{"formula": "the reaction Rh(CH2CHCHCH2)(Cp)* → Rh(cyclo[CCHCHCHCH])(CH2CHCHCH2)* + H* on Rh(211) precovered with 7.9 NH per nm²", "case": "1.78 nm² cell", "xc": "RPBE//rev-vdW-DF2", "remark": "the reactant is unbound in this method, so this means little", "transition-state energy relative to the adsorbed reactant [eV]": 2.50}
{"formula": "reaction Co(iPr-dad)2* → Co(CH3CH(CH3)NCHCNCH(CH3)CH3)(iPr-dad)* + H* on Co/Si-terminated CoSi(100) precovered with 1.9 N(CH3)2 per nm²", "case": "1.56 nm² cell, iPr-dad: 1,4-diisopropyl-1,4-diazabutadiene", "xc": "rev-vdW-DF2", "remark": "this method missed its lab check on clean surfaces' barriers", "transition-state energy relative to the adsorbed reactant [eV]": 0.50, "E_TS(covered) − E_TS(clean), both relative to the gas phase [eV]": 0.51}
{"formula": "elementary step Ru(acac)2(CO)2* → Ru(CH3C(O)CHC(CH2)O)(acac)(CO)2* + H* on Ru(10-15) with 5.9 Al nm⁻² preadsorbed", "case": "1.69 nm² cell, acac: acetylacetonate", "xc": "r2SCAN+rVV10//rev-vdW-DF2", "remark": "the same calculation in rev-vdW-DF2 missed its lab check on clean surfaces' barriers", "transition-state energy relative to the adsorbed reactant [eV]": 0.58, "E_a,app (from the gas-phase reactant) [eV]": -4.50}
{"formula": "*SiF(CH3)2 → *Si(CH3)2 + *F over Pt(111)", "xc": "r2SCAN+rVV10//rev-vdW-DF2", "remark": "the same calculation in rev-vdW-DF2 missed its lab check", "transition-state energy relative to the adsorbed reactant [eV]": 1.53}